DFT results

Formula	Symmetry	Case	Functional	Remark	Result
amorphous oxide of In and Zn in the atomic ratio 1:1	-	O atom (bonded to 3 In and 1 Zn at 1.94 to 2.25 Å), pristine structure from quench run 4	HSE06 on r²SCAN geometries	such values missed their lab check; a learned potential made the glass	quadrupole coupling C_Q of ¹⁷O 2.02 MHz
reaction 3 Mo(PF3)6(g) + SiH3N(CH3)2(g) → Mo3Si(s) + 18 PF3(g) + CH3NCH2(g) + 2 H2(g)	-	-	ωB97M-V with measured sublimation enthalpies and rev-vdW-DF2's formation energy of the solid	this method missed its lab check	reaction enthalpy at 298 K 6.70 eV
gas-phase reaction TiCl4 + H2 → TiHCl3 + HCl	-	-	transition-state theory on CCSD(T)//PBE0-D3(BJ)	not checked against measurements	log10 of the rate per molecule in s⁻¹ under 100 Pa of the co-reactant (200 °C) -14.2; log10 of the rate per molecule in s⁻¹ under 100 Pa of the co-reactant (300 °C) -10.8; log10 of the rate per molecule in s⁻¹ under 100 Pa of the co-reactant (400 °C) -8.5
α-AlF3(11-20) slab	-	reaction Al* + 3 F* + Sn(acac)2(g) → Al vacancy + AlF2(acac)(g) + SnF(acac)(g) at a top Al atom (originally bonded to 5 F), cell area 1.39 nm²	ωB97M-V//r²SCAN+rVV10	r2SCAN+rVV10 missed its lab check on which materials etch	overall reaction energy per atom removed 2.70 eV
β-Si3N4(0001) with 6.0 NH2 and 6.0 NH per nm², after adsorbing 1.3 HCl per nm²	-	removal of one surface atom as NH3(g), 1.50 nm² cell	r²SCAN+rVV10	not checked against measurements; an upper bound	removal energy (at the easiest site found, with any ligands taken from the surface) 0.87 eV
free-standing (-111) slab of monoclinic (P21/c) Hf0.5Zr0.5O2 with 5 cation layers	-	Hf and Zr on alternate atomic planes, top and bottom surfaces each with 4 O exchanged for 4 NH per 44 Å² cell	r²SCAN+rVV10	not checked against measurements; sensitive to the arrangement of H	mean bond length of N bound to 4 cations (at the face with the higher vacuum level) 2.13 Å; mean Bader charge of N bound to 4 cations (at the face with the higher vacuum level) -1.69 e; mean bond length of NH bound to 3 cations (at the face with the higher vacuum level) 2.26 Å; mean Bader charge of NH bound to 3 cations (at the face with the higher vacuum level) -1.24 e; mean bond length of NH2 bound to 2 cations (at the face with the higher vacuum level) 2.32 Å; mean Bader charge of NH2 bound to 2 cations (at the face with the higher vacuum level) -0.64 e
gas-phase protolysis Si(CH3)3(N(CH3)2) + HCOOH → Si(CH3)2(N(CH3)2)(OCHO) + CH4	-	-	transition-state theory with Eckart tunneling on ωB97M-V//ωB97X-D3(BJ)	this method missed its lab check on rates	log10 of the rate constant in cm³ molecule⁻¹ s⁻¹ (100 °C, high-pressure limit) -36.9; log10 of the rate constant in cm³ molecule⁻¹ s⁻¹ (200 °C, high-pressure limit) -32.5; log10 of the rate constant in cm³ molecule⁻¹ s⁻¹ (300 °C, high-pressure limit) -29.6; log10 of the rate constant in cm³ molecule⁻¹ s⁻¹ (400 °C, high-pressure limit) -27.4
the gas-phase ion-pair formation e⁻ + MoCp2(NH2) → MoCp(NH2)⁺ + Cp⁻ + e⁻	-	-	r²SCAN-D4//ωB97X-D3(BJ)	not checked against measurements	thermochemical threshold energy at 0 K 7.57 eV
ZrIr3B4	P63/m	r2SCAN structure	r²SCAN + spin-orbit coupling + Boltzmann transport with a constant relaxation time	the same calculation in r2SCAN missed its lab check on Hall coefficients for a constant mean free path; so anisotropic that a polycrystal's value can lie far from the mean	ordinary weak-field Hall coefficient at 295 K (negative if electron-like) (field along a) -4.72 ×10⁻¹⁰ m³/C; ordinary weak-field Hall coefficient at 295 K (negative if electron-like) (field along c) 5.15 ×10⁻¹⁰ m³/C; ordinary weak-field Hall coefficient at 295 K (negative if electron-like) (averaged over directions) -1.43 ×10⁻¹⁰ m³/C
SiH2Cl on the Si-terminated TiSi2(111) slab (Strukturbericht C54, initial Cl adatom density 10.3 per nm²)	-	A = 1.36 nm²	optB88-vdW//rev-vdW-DF2	the same calculation in rev-vdW-DF2 missed its lab check on clean surfaces; the surface itself rearranges; an adsorbed state may be short-lived; the layer has a lower arrangement that the search missed; may include a further rebuilding of the surface	formation energy (against SiH4(g), HCl(g) and H2(g)) -1.15 eV; change in adsorption energy from the clean surface (positive if weaker) 0.20 eV
clean GaAs(110)	-	N atom (in C2H6N; bonded to 2 C, and to Ga of the surface) of the adsorbed product of the step SiMe3(NMe2) → SiMe3* + NMe2*, adsorbed at a surface density of 0.74 × 10¹⁴ per cm²	r²SCAN+rVV10	the product may have lower forms	shortest bond length N-C 1.44 Å; longest bond length N-C 1.45 Å; bond length N-Ga (to the surface) 1.87 Å; height above the adsorbate-free surface's top heavy atom 1.6 Å
diamond cubic Si	Fd-3m	Sb on Si's site next to interstitial C, charge -1, Cs symmetry, local vibrational mode: the 3rd highest of 3, mostly of atoms other than the defect's C	r²SCAN	-	share of the mode's kinetic energy (on a Si 1.79 Å from the defect's C, the higher in share of 2 such) 0.28; share of the mode's kinetic energy (on a Si 1.77 Å from the defect's C) 0.23; share of the mode's kinetic energy (on a Si 1.79 Å from the defect's C, the lower in share of 2 such) 0.17
hydroxylated ZrO2(-111) in the monoclinic phase, with 4.5 bridging OH/nm²	-	HfCl4 adsorbed on a full inhibitor layer of ethanol (bound by EtOH + OH* → C2H5O* + H2O; 4.5 per nm²), less one molecule per cell,, supercell area of 1.33 nm²	optB88-vdW//r²SCAN+rVV10	not checked against measurements; includes a rearrangement of the surface	molecular adsorption energy (negative if bound) -2.62 eV
amorphous InGaZnO4	-	Zn atom (bonded to 4 O; 2.94 Å from the defect) at interstitial H (charge -1; as a hydroxyl; nearest metals Zn at 2.3 Å, Ga at 2.3 Å, Ga at 2.5 Å, Ga at 2.6 Å and Zn at 2.9 Å)	LAK on r²SCAN geometries	such values missed their lab check; a learned potential made the glass; it may ionize in a larger cell; metals trap two of the electrons, and in HSE06 such forms are almost never as stable as charge +1	quadrupole coupling C_Q of ⁶⁷Zn 14.6 MHz
gas-phase dissociative electron attachment e⁻ + ZnMe(SiH3) → Zn(SiH3)⁻ + CH3	-	-	PBE0-D3(BJ)//ωB97X-D3(BJ)	not checked against measurements	thermochemical threshold energy at 0 K 1.66 eV
clean TiN(100)	-	surface Ti atom (bonded to 5 N, and to N of the adsorbate; level with the adsorbate-free surface's top heavy atom; one of 3 alike) beside intact adsorbed HfCp(NMe2)3, adsorbed at a surface density of 0.86 × 10¹⁴ per cm²	r²SCAN on r²SCAN+rVV10 geometries	-	Bader charge of Ti (ground state) 1.86 e; Bader charge of Ti (with the core hole, counting its charge) 1.48 e; range of the initial-state Ti 2p3/2 shifts over the like atoms (highest less lowest) 0.25 eV
rock salt GaN with Mg on 25% of the cation sites and Zr on 25% of the cation sites	-	stress-free, one quasi-random Ga24Mg12Zr12N48 cell	r²SCAN+rVV10	-	mean Bader charge of Ga 1.69 e; mean Bader charge of Zr 2.37 e; mean Bader charge of Mg 1.72 e; mean Bader charge of N -1.86 e
aqueous conversion of [Ag(C2H4NO2)(H2O)3] (distorted seesaw, singlet, ligand bound by 1 amine N) to [Ag(C2H4NO2)(H2O)] (T-shaped, singlet, ligand bound by 1 amine N and 1 carboxyl O)	-	balanced by liquid water; ligand, in any protonation state: glycinate	ωB97M-V/SMD//B3LYP-D4 with no outer waters	not checked against measurements	standard Gibbs energy change at 25 °C -14.4 kJ/mol
aqueous [Y(OH)3(H2O)4] complex	-	capped octahedral, singlet	B3LYP-D4/C-PCM with 12 explicit outer waters	-	mean bond length from Y to hydroxide 2.272 Å; mean bond length from Y to water 2.457 Å; mean number of hydrogen bonds donated to the outer waters 9; mean number of hydrogen bonds accepted from the outer waters 7.5
SiHBr2_ads on molybdenum (111)	-	-	RPBE//rev-vdW-DF2	the same calculation in rev-vdW-DF2 missed its lab check; some starts fell apart, so it may be short-lived	formation energy (against HBr(g), SiH4(g) and H2(g)) -3.10 eV
fluorinated monoclinic HfO2(-111), with 18.3 F per nm²	-	etch step *HfF5 + HCl(g) → *HfF5-Cl + H (on 1 F) (HCl splitting its H-Cl bond), 1.31 nm² cell	r²SCAN+rVV10	other bonds change too; the product isn't quite the equation's; the surface is metastable, as it has a lower form	zero-point correction to the reaction energy (from the separated reactants to the product) 0.13 eV
gas-phase reaction AlH2(iPr-amd) → AlH2(CH3) + CH3CH(CH3)NC(CH3)NCHCH3	-	iPr-amd: N,N'-diisopropylacetamidinate	optB88-vdW//PBE0-D3(BJ)	the same calculation in ωB97M-V missed its lab check on main-group barriers; the saddle lies below the separated products; a bond opens before this saddle, over an unknown barrier	activation enthalpy at 298 K (one step) 202.5 kJ/mol
ordered In0.75Al0.25As	No. 215	zirconium replacing aluminum, alloy with an ordered atomic arrangement	HSE	this method missed its lab check	highest stable charge 1 e; lowest stable charge 0.00 e
SiH2Cl* dissociation to SiH2* + Cl* at the (0001) surface of ruthenium	-	-	harmonic transition-state theory on optB88-vdW//rev-vdW-DF2	the same calculation in rev-vdW-DF2 missed its lab check on barriers	log10 of the forward rate constant in s⁻¹ (200 °C) 9.6; log10 of the forward rate constant in s⁻¹ (300 °C) 10.1; log10 of the forward rate constant in s⁻¹ (400 °C) 10.5; log10 of the backward rate constant in s⁻¹ (300 °C, per site at unit coverages) 6.0
chlorine at the Σ9 (221)[1-10] symmetric tilt grain boundary in fcc copper	-	solute coverage of one atom per 0.77 nm²	RPBE	only its sign in r2SCAN was checked against measurements	Rice-Wang change in the work of separation per solute atom (negative if embrittling) (solute at its most stable site on either fracture surface) -3.10 eV
Si-Si oxidation in SiH2(OH)-Si(SiH3)2GeH3 (SiGe model cluster) by H2O2(aq)	-	stepwise oxidative pathway, 1 M etchant, 3 added explicit waters	r²SCAN-D4/SMD//B3LYP-D4	this method missed its lab check	Gibbs energy barrier at 25 °C (largest rise from the reactants or any minimum reached first) 61.1 kJ/mol; log10 of the Eyring rate per bond in s⁻¹ (25 °C, 1 mol/L of etchant) 2.1
amorphous SiO2 with 4.1 OH per nm²	-	RuO4 adsorbed on a full inhibitor layer of butyl(dimethylamino)dimethylsilane (bound by SiMe2(nBu)(NMe2) + H* → SiC6H15* + C2H7N; 2.1 per nm²), less one molecule per cell,, 1.45 nm² cell	transition-state theory on rev-vdW-DF2//r²SCAN+rVV10	not checked against measurements; one patch of a glass that a learned potential made; the slab has a lower form; with estimated vibrations	Arrhenius activation energy of molecular desorption (250 °C) 0.27 eV; log10 of the rate constant of molecular desorption in s⁻¹ (150 °C) 12.1; log10 of the rate constant of molecular desorption in s⁻¹ (250 °C) 12.8
rhombohedral MoS2	-	silicon interstitial defect	r²SCAN+rVV10	-	Bader charge of the Si atom (defect charge +2) 1.52 e; Bader charge of the Si atom (defect charge 0) 1.50 e
aqueous-phase reaction between HCl and SiF(NHSiH3)3 forming SiFCl(NHSiH3)2 and SiH3(NH2)	-	un-ionized molecules at 1 M in pure water, without explicit solvation	r²SCAN-D4/SMD//B3LYP-D4	checked against only a few measurements	Gibbs energy of reaction at 25 °C -25.6 kJ/mol
fcc Ir	Fm-3m	interstitial B, in the lowest form on its migration path	r²SCAN	the same calculation in PBEsol missed its lab check	isotropic principal value of the elastic dipole (positive if it expands the crystal) 20.4 eV
Au5Ca	No. 216	cell and coordinates from the r²SCAN meta-GGA	r²SCAN + spin-orbit coupling + Boltzmann transport with a constant mean free path	not checked against measurements	transverse orbital magnetoresistance Δρ/ρ (averaged over three axes, with field times mean free path at 100 T nm) 1.8 %; transverse orbital magnetoresistance Δρ/ρ (averaged over three axes, with field times mean free path at 1000 T nm) 41 %; longitudinal orbital magnetoresistance Δρ/ρ (averaged over three axes, with field times mean free path at 100 T nm) 1.2 %; longitudinal orbital magnetoresistance Δρ/ρ (averaged over three axes, with field times mean free path at 1000 T nm) 28 %
Ag-doped Rh(111) (one substitutional dopant, site 2.2 Å below the surface)	-	-	BEEF-vdW on rescaled rev-vdW-DF2 geometries	the same calculation in rev-vdW-DF2 missed its lab check on pure metals	substitution energy (Ag taken from solid Ag, Rh returned to solid Rh) 1.11 eV; segregation energy (from the like site 4.3 Å deep, negative if this site is favored) -0.09 eV